At the r2SCAN level, MoMnP₂ in P6₃/mmc, No. 194 (remark: doubtful) shows a lowest zone-centre optic mode frequency (negative when imaginary) of 125.7 cm-1.